Simulation summary

r2SCAN-L run on GeP [R3m] finished: mean density of states in a window of roughly ±0.2 eV centred on E_F = 0.022 states/eV per atom
DFT-r2SCAN run on tetragonal CaCo₂Si₂ [I4/mmm] finished: mean density of states in a window of roughly ±0.2 eV centred on E_F = 0.353 states/eV per atom
DFT-HSE06 run on tetragonal ordered Pd₂Ge₀.₅Si₀.₅ [P4mm], at the lattice parameters of Ni₄GeSi finished: mean density of states in a window of roughly ±0.2 eV centred on E_F = 0.086 states/eV per atom
DFT (LDA) run on Y3Co2Ga [P4/mmm], -2.25% biaxial strain in the (001) plane, other dimensions held finished: mean density of states in a window of roughly ±0.2 eV centred on E_F = 0.668 states/eV per atom, spin polarisation in the vicinity of the Fermi level = 2.84 %, maximum spin magnetic moment on a single atom = 0.480 μ_B
PBEsol+SOC run on trigonal VMo₂S₅Se [P3m1] finished: mean density of states in a window of roughly ±0.2 eV centred on E_F = 0.248 states/eV per atom, maximum spin magnetic moment on a single atom = 0.635 μ_B, largest magnitude of the atomic orbital moment μ_L = 0.001 μ_B
DFT-PBEsol run on tetragonal TiVNi [I4mm], at the lattice parameters of TiNbNi finished: mean density of states in a window of roughly ±0.2 eV centred on E_F = 1.016 states/eV per atom, average Fermi velocity = 2.268 10⁵ m/s, direction-averaged Drude plasma frequency = 3.299 eV, ab-plane unscreened plasma frequency = 3.265 eV, intraband plasma frequency ω_p (E ∥ c) = 3.367 eV, directionally averaged resistivity–mean free path product = 12.03 10⁻¹⁶ Ω m²
rMS-RPBEl run on Au2AgIn2Sn [P-4m2], -2.25% biaxial strain in the (001) plane finished: mean density of states in a window of roughly ±0.2 eV centred on E_F = 0.342 states/eV per atom, mean in-plane stress (negative in compression) = -1.061 GPa
DFT (LDA) run on IrPt2Ni [Pmmm] finished: mean density of states in a window of roughly ±0.2 eV centred on E_F = 1.628 states/eV per atom, average Fermi velocity = 2.483 10⁵ m/s, maximum spin magnetic moment on a single atom = 0.000 μ_B